Calculated properties

- C dangling bond on a C adatom above a subsurface second-layer C, back-bonded to three Si, near the interface of SiO2 with the polar (0001) and (000-1) faces of 4H-SiC, 0.5 Å into the amorphous SiO2 from interface 1, the Si face, (0001), of 4H-SiC against SiO2, total charge 0, reaction: among the atoms of C• + H2O, a step that breaks Si-C and O-H and forms C-H: HSE (remark: one path at one site in one model; not checked against measurements) final-state energy relative to the isolated neutral dangling bond and gas-phase H2O -3.06 eV